Computed values

ScTc4Ge2 (scandium technetium germanide) (space group P42/mnm) was studied in DFT-r2SCAN, where its net magnetic moment equals 0.00 μB per atom.
Within DFT-r2SCAN, KInS2 (potassium indium sulfide) (space group R-3m) is found to have a net magnetic moment of 0.00 μB per atom.
Within SCAN, Ca2MgTiO5 (calcium magnesium titanium oxide) (space group Ima2) is found to have a net magnetic moment of 0.00 μB per atom.
NbIr5Sn2 intermetallic (space group I4/mmm) was studied in DFT-r2SCAN, where its net magnetic moment equals 0.00 μB per atom.
Al1 La1 O6 Sr1 Ti1 (space group P4mm) was studied in DFT-r2SCAN, where its net magnetic moment equals 0.00 μB per atom.
Within DFT-r2SCAN, Au2Ta12N11 (space group P63/mmc) is found to have a net magnetic moment of 0.00 μB per atom.
Within r²SCAN+U, MnTe2 (manganese telluride) (space group P-3m1) is found to have a net magnetic moment of 1.06 μB per atom.
Within DFT-r2SCAN, KScHf3CN4 (space group R3m) is found to have a net magnetic moment of 0.00 μB per atom.
Within DFT-HSE06, CsAgHfS3 (space group P21/m) is found to have a net magnetic moment of 0.00 μB per atom.
Li2ZrN2 (lithium zirconium nitride) (space group P63mc) was studied in DFT-r2SCAN, where its net magnetic moment equals 0.00 μB per atom.
Within DFT-HSE06, Ba3 Bi2 O16 P4 (space group C2/c) is found to have a net magnetic moment of 0.00 μB per atom.
Within r²SCAN+rVV10, In2 Se4 Si1 (space group I222) is found to have a net magnetic moment of 0.00 μB per atom.
D024 TiPd3 (space group P63/mmc) was studied in DFT-r2SCAN, where its net magnetic moment equals 0.00 μB per atom.
RaLa24As23 (radium lanthanum arsenide) (space group P4/nnc) was studied in r²SCAN+rVV10, where its net magnetic moment equals 0.00 μB per atom.
Hf2RuPb2 intermetallic (space group I4/mmm) was studied in DFT-r2SCAN, where its net magnetic moment equals 0.00 μB per atom.
CsVO3 (cesium vanadium oxide) (space group Pbcm) was studied in DFT-r2SCAN, where its net magnetic moment equals 0.00 μB per atom.
Ga1 Ge5 Na1 Ni34 Zn23 (space group Amm2) was studied in DFT-r2SCAN, where its net magnetic moment equals 0.00 μB per atom.
Heusler Ru2TiAl (space group Fm-3m) was studied in DFT-r2SCAN, where its net magnetic moment equals 0.00 μB per atom.
Within r²SCAN+U, SrSmMnO4 (strontium samarium manganese oxide) (space group I4mm) (remark: 4f moments left out; the magnetic order is undecided) is found to have a net magnetic moment of 0.57 μB per atom.
Within r²SCAN+rVV10, F2 N1 Ta1 (space group Cmcm) is found to have a net magnetic moment of 0.00 μB per atom.
Within DFT-r2SCAN, FeGa4 (space group P4/mmm) is found to have a net magnetic moment of 0.00 μB per atom.
Within DFT-r2SCAN, Hf3 N4 O2 Ti1 (space group Ibca) is found to have a net magnetic moment of 0.00 μB per atom.
Within r²SCAN+rVV10, F1 In1 O1 (space group Pbcm) is found to have a net magnetic moment of 0.00 μB per atom.
LiThAl44Si14 (lithium thorium aluminum silicide) (space group P4/m) was studied in DFT-r2SCAN, where its net magnetic moment equals 0.00 μB per atom.
Within r²SCAN+rVV10, W2CrZn3Al6 intermetallic (space group P21/m) is found to have a net magnetic moment of 0.00 μB per atom.
Lu5 Mg1 O18 Sc5 Si1 (space group Cm) was studied in r²SCAN0, where its net magnetic moment equals 0.00 μB per atom.
Rb2CaHgF6 (space group R3) was studied in DFT-r2SCAN, where its net magnetic moment equals 0.00 μB per atom.
Ge1 O47 Zr24 (space group P1) was studied in DFT-r2SCAN, where its net magnetic moment equals 0.00 μB per atom.
Within DFT-PBEsol, H1 Na1 O9 S2 Sr2 (space group P31) is found to have a net magnetic moment of 0.00 μB per atom.
Within DFT-r2SCAN, Co2 O5 P1 (space group I41/amd) is found to have a net magnetic moment of 0.00 μB per atom.
Within DFT-r2SCAN, Mg(BF4)2 (space group I4/m) is found to have a net magnetic moment of 0.00 μB per atom.
SrCdGe (strontium cadmium germanide) (space group Pnma) was studied in r²SCAN+rVV10, where its net magnetic moment equals 0.00 μB per atom.